{"compound": "the reactant complex of the gas-phase ligand exchange MoI4 + SiH2Cl2 → MoClI3 + SiH2ClI", "system": "triplet", "method": "PBE0-D3(BJ)//ωB97X-D3(BJ)", "remark": "not checked against measurements", "298 K enthalpy referenced to the isolated reactants [kJ/mol]": -12.5}
{"compound": "the product complex of the gas-phase abstraction CoCl2 + SiH3 → CoCl + SiH3Cl", "system": "triplet", "method": "PW6B95-D3(BJ)//ωB97X-D3(BJ)", "remark": "not checked against measurements", "298 K enthalpy referenced to the isolated reactants [kJ/mol]": -173.4}
{"compound": "the reactant complex of the gas-phase ligand exchange WOCl4 + SiH(CH3)3 → WH(O)Cl3 + SiCl(CH3)3", "system": "singlet", "method": "PW6B95-D3(BJ)//ωB97X-D3(BJ)", "remark": "not checked against measurements", "298 K enthalpy referenced to the isolated reactants [kJ/mol]": -41.0}
{"compound": "initial complex of NbF5 with SiH2Cl2 on the gas-phase ligand-exchange pathway to NbHF4 + SiHCl2F", "system": "singlet", "method": "r2SCAN-D4//ωB97X-D3(BJ)", "remark": "not checked against measurements", "298 K enthalpy referenced to the isolated reactants [kJ/mol]": -23.1}